{"formula": "YbGa2Al2", "sg": "I4/mmm", "case": "(101) face, top layer a half-occupied layer of Yb, then Al", "xc": "DFT-r2SCAN", "tensile surface stress averaged over directions [N/m]": 0.5}
{"formula": "hexagonal CaAl2O4", "case": "(11-20) face, top layer Ca6O6, then O, from the bulk band edges", "xc": "DFT-HSE06", "ionization potential [eV]": 6.37}
{"formula": "Bi4(P2Se6)3", "sg": "P-1", "case": "(-111) face, top layer 6 Se, then Se, from the bulk band edges", "xc": "r²SCAN+rVV10", "ionization potential [eV]": 5.92}
{"formula": "BaMg2(BO3)2", "sg": "P-1", "case": "(001) surface, ending in half a plane of Ba over O", "xc": "DFT-r2SCAN", "surface energy [J/m²]": 0.64}
{"formula": "Ba2Ir3PdSb4", "sg": "P-4m2", "case": "(101) face, top layer a half-occupied layer of Ba, then PdSb", "xc": "DFT-r2SCAN", "work function [eV]": 2.57}
{"formula": "Zr3O3N2", "sg": "Cmcm", "case": "Nb on Zr's site, site 8f at 0 0.14 0.56", "xc": "DFT-HSE06", "transition level above valence band (+1/0) [eV]": 3.19, "transition level below conduction band (+1/0) [eV]": 0.89, "transition level above valence band (0/-1) [eV]": 3.47, "transition level below conduction band (0/-1) [eV]": 0.61}
{"formula": "α-Al2O3", "sg": "R-3c", "case": "fluorine dopant on an oxygen site paired with a carbon dopant on an aluminum site (F_O–C_Al)", "xc": "PBE0", "remark": "C_Al–F_O(-3) has rearranged away from the named sites; C_Al–F_O can rearrange into a lower defect", "transition level above valence band (0/-3) [eV]": 5.81}
{"formula": "TbAg2Si2", "sg": "I4/mmm", "case": "(112) face, top layer Si, then TbAg2", "xc": "DFT-r2SCAN", "outer atoms move out from slab middle (Si) [Å]": 0.06}
{"formula": "ordered Cd0.5Zn0.5Te", "sg": "I-42d", "case": "tellurium-on-cadmium antisite defect (Te_Cd)", "xc": "r²SCAN+rVV10 with HSE06 band edges", "zero phonon line (hole capture at charge -1) [eV]": 1.35, "relaxation energy (hole capture at charge -1) [eV]": 0.72, "mean phonon energy (hole capture at charge -1) [meV]": 9, "lower bound on the Huang Rhys factor (hole capture at charge -1)": 76.1, "classical barrier to nonradiative capture (hole capture at charge -1) [eV]": 0.13, "emission peak if radiative (hole capture at charge -1) [eV]": 0.62}
{"formula": "Bi2Ti2O7", "sg": "C2/m", "case": "(010) surface, ending in Bi over 2 O, from the bulk band edges", "xc": "DFT-r2SCAN", "ionization potential [eV]": 5.75}
{"formula": "SrO2", "sg": "I4/mmm", "case": "(001) face, top layer O, then Sr, from the bulk band edges", "xc": "DFT-r2SCAN", "electron affinity [eV]": 1.56}
{"formula": "WMoSe2S2", "sg": "P-6m2", "case": "Cr on W's site", "xc": "r²SCAN+rVV10 with HSE06 band edges", "transition level above valence band (0/-1) [eV]": 0.84, "transition level below conduction band (0/-1) [eV]": 0.41}
{"formula": "CuMg2V2O8", "sg": "P21/c", "case": "(101) face, top layer O (out of CuO2), then MgO, a half-occupied layer of O, V, O, CuO (out of CuO2), O, V, MgO and 2 O, from the bulk band edges", "xc": "DFT-HSE06", "electron affinity [eV]": 5.45}
{"formula": "MgZnMnF6", "sg": "P-31c", "case": "(10-11) face, top layer F, then F and Mg, from the bulk band edges", "xc": "DFT-HSE06", "electron affinity [eV]": 2.01}
{"formula": "BiO(IO3)", "sg": "Pca21", "case": "fluorine dopant on an oxygen site (F_O), Wyckoff position 4a (0.24, 0.0, 0.74)", "xc": "DFT-HSE06", "transition level above valence band (+1/-1) [eV]": 2.76, "transition level below conduction band (+1/-1) [eV]": 0.79}
{"formula": "BiCuO2", "sg": "P21/m", "case": "fluorine dopant on an oxygen site (F_O), Wyck. 2e, frac. coords [0.12, 0.25, 0.7]", "xc": "DFT-HSE06", "transition level above valence band (+1/-1) [eV]": 1.64, "transition level below conduction band (+1/-1) [eV]": 0.19}
{"formula": "Hf3SnO8", "sg": "P2", "case": "niobium dopant on a hafnium site (Nb_Hf), Wyckoff position 1a (0, 0, 0)", "xc": "DFT-HSE06", "transition level above valence band (+1/0) [eV]": 3.97, "transition level below conduction band (+1/0) [eV]": 1.54, "transition level above valence band (0/-1) [eV]": 4.79, "transition level below conduction band (0/-1) [eV]": 0.71}
{"formula": "ZnRhF5", "sg": "C2/c", "case": "interstitial zinc (Zn_i)", "xc": "r²SCAN with HSE06 band edges", "remark": "further charges may be stable", "zero phonon line (hole capture at charge +1) [eV]": 1.90, "relaxation energy (hole capture at charge +1) [eV]": 0.80, "mean phonon energy (hole capture at charge +1) [meV]": 45, "lower bound on the Huang Rhys factor (hole capture at charge +1)": 17.8, "classical barrier to nonradiative capture (hole capture at charge +1) [eV]": 0.37, "emission peak if radiative (hole capture at charge +1) [eV]": 1.10}
{"formula": "Ge3Si13", "sg": "P1", "case": "(12-1) surface, ending in GeSi7 over Ge2Si6", "xc": "DFT-r2SCAN", "work function [eV]": 4.82}
{"formula": "CaFe3Ti4O12", "sg": "Im-3", "xc": "r²SCAN+U", "energy of formation [eV per atom]": -2.78}
{"formula": "monoclinic HfO2", "case": "yttrium dopant on a hafnium site paired with a scandium dopant on a hafnium site (Y_Hf–Sc_Hf)", "xc": "DFT-r2SCAN", "binding energy (positive if they attract) (Sc_Hf(-1) + Y_Hf(-1) → Sc_Hf–Y_Hf(-2)) [eV]": -0.16}
{"formula": "ThSiSe", "sg": "I4/mmm", "case": "(001) face, top layer Se, then Th", "xc": "DFT-r2SCAN", "surface energy [J/m²]": 0.34}
{"formula": "Ca2Pd6Ge", "sg": "C2/m", "case": "(110) face, top layer Pd, then Ca", "xc": "DFT-r2SCAN", "tensile surface stress averaged over directions [N/m]": 1.0}
{"formula": "Nb0.75Hf0.25B2", "sg": "P6/mmm", "case": "random mixed crystal", "xc": "DFT-r2SCAN", "energy of formation [eV per atom]": -0.83}
{"formula": "CaO2", "sg": "C2/c", "case": "(110) face, top layer CaO, then 2 O, from the bulk band edges", "xc": "DFT-HSE06", "ionization potential [eV]": 5.30}
{"formula": "wurtzite GaN", "case": "interstitial nitrogen paired with an iron dopant on a gallium site (N_i–Fe_Ga)", "xc": "DFT-r2SCAN", "binding energy (positive if they attract) (Fe_Ga(0) + N_i(+2) → Fe_Ga–N_i(+2)) [eV]": 0.95, "binding energy (positive if they attract) (Fe_Ga(0) + N_i(+1) → Fe_Ga–N_i(+1)) [eV]": 0.95, "binding energy (positive if they attract) (Fe_Ga(0) + N_i(0) → Fe_Ga–N_i(0)) [eV]": 1.39, "binding energy (positive if they attract) (Fe_Ga(0) + N_i(-1) → Fe_Ga–N_i(-1)) [eV]": 1.11}
{"formula": "BaLaBi2S6", "sg": "P21/c", "case": "(001) face, top layer Bi (out of BiS), then S, S (out of BiS), Ba, S, LaS, S, Bi, S, S, Bi, S, LaS, S, Ba and BiS, from the bulk band edges", "xc": "r²SCAN+rVV10", "ionization potential [eV]": 4.01}
{"formula": "orthorhombic-I ZrO2", "case": "sulfur dopant on an oxygen site (S_O), 8c (0.13, 0.71, 0.37)", "xc": "r²SCAN with HSE06 band edges", "remark": "further charges may be stable", "zero phonon line (electron capture at charge +2) [eV]": 3.20, "relaxation energy (electron capture at charge +2) [eV]": 2.07, "mean phonon energy (electron capture at charge +2) [meV]": 50, "lower bound on the Huang Rhys factor (electron capture at charge +2)": 41.4, "classical barrier to nonradiative capture (electron capture at charge +2) [eV]": 0.15, "emission peak if radiative (electron capture at charge +2) [eV]": 1.13}
{"formula": "ordered Hf0.5Zr0.5O2", "sg": "Cmmm", "case": "copper dopant on a hafnium site (Cu_Hf)", "xc": "DFT-HSE06", "zero phonon line (hole capture at charge -3) [eV]": 3.67, "relaxation energy (hole capture at charge -3) [eV]": 1.10, "mean phonon energy (hole capture at charge -3) [meV]": 68, "lower bound on the Huang Rhys factor (hole capture at charge -3)": 16.1, "classical barrier to nonradiative capture (hole capture at charge -3) [eV]": 1.49, "emission peak if radiative (hole capture at charge -3) [eV]": 2.56}
{"formula": "Ti3CN2", "sg": "Immm", "xc": "DFT-r2SCAN", "volume [Å³ per atom]": 9.7}
{"formula": "wurtzite AlSb", "case": "antimony-on-aluminum antisite defect (Sb_Al)", "xc": "r²SCAN+rVV10 with HSE06 band edges", "remark": "further charges may be stable", "zero phonon line (electron capture at charge +1) [eV]": 0.92, "relaxation energy (electron capture at charge +1) [eV]": 0.09, "emission peak if radiative (electron capture at charge +1) [eV]": 0.83, "emission width at 300 K (electron capture at charge +1) [eV]": 0.16}
{"formula": "SrGe7P12", "sg": "R-3", "case": "(11-20) face, top layer a half-occupied layer of SrGe, then P, from the bulk band edges", "xc": "DFT-r2SCAN", "electron affinity [eV]": 3.57}